AcCuGa6 (space group P4/mmm) by DFT (r2SCAN) -> optical reflectivity R at 450 nm 62 %, optical reflectivity R at 550 nm 59 %, optical reflectivity R at 633 nm 58 %, optical reflectivity R at 650 nm 59 %
Y2Pd7Al12 (space group P-6) by DFT (r2SCAN) -> optical reflectivity R at 450 nm 49 %, optical reflectivity R at 550 nm 51 %, optical reflectivity R at 633 nm 55 %, optical reflectivity R at 650 nm 56 %
Ni3IrZn4 (space group Pmmm) by DFT (r2SCAN) -> optical reflectivity R at 450 nm 49 %, optical reflectivity R at 550 nm 60 %, optical reflectivity R at 633 nm 61 %, optical reflectivity R at 650 nm 61 %
BaSrGe4 (space group Immm) by DFT (r2SCAN) -> optical reflectivity R at 450 nm 45 %, optical reflectivity R at 550 nm 36 %, optical reflectivity R at 633 nm 36 %, optical reflectivity R at 650 nm 36 %
Mg5Ag4 (space group P63/mcm) by DFT (r2SCAN) -> optical reflectivity R at 450 nm 78 %, optical reflectivity R at 550 nm 81 %, optical reflectivity R at 633 nm 83 %, optical reflectivity R at 650 nm 83 %
Ca2PdAu3 (space group Pmm2) by DFT (r2SCAN) -> optical reflectivity R at 450 nm 43 %, optical reflectivity R at 550 nm 41 %, optical reflectivity R at 633 nm 44 %, optical reflectivity R at 650 nm 46 %
Zr4AsN2S (space group P-6m2) by DFT (r2SCAN) -> optical reflectivity R at 450 nm 55 %, optical reflectivity R at 550 nm 51 %, optical reflectivity R at 633 nm 57 %, optical reflectivity R at 650 nm 58 %
CeCoGe (space group P4/nmm) by DFT (r2SCAN) -> optical reflectivity R at 450 nm 38 %, optical reflectivity R at 550 nm 43 %, optical reflectivity R at 633 nm 54 %, optical reflectivity R at 650 nm 55 %
Cu6Zn5Ga (space group Cmmm) by DFT (r2SCAN) -> optical reflectivity R at 450 nm 52 %, optical reflectivity R at 550 nm 45 %, optical reflectivity R at 633 nm 76 %, optical reflectivity R at 650 nm 82 %
ErAu3Al7 (space group R-3c) by DFT (r2SCAN) -> optical reflectivity R at 450 nm 58 %, optical reflectivity R at 550 nm 58 %, optical reflectivity R at 633 nm 58 %, optical reflectivity R at 650 nm 58 %
LaAgAl4 (space group C2/m) by DFT (r2SCAN) -> optical reflectivity R at 450 nm 61 %, optical reflectivity R at 550 nm 65 %, optical reflectivity R at 633 nm 66 %, optical reflectivity R at 650 nm 66 %
HfZr9Zn2 (space group P4/mmm) by DFT (r2SCAN) -> optical reflectivity R at 450 nm 56 %, optical reflectivity R at 550 nm 59 %, optical reflectivity R at 633 nm 61 %, optical reflectivity R at 650 nm 62 %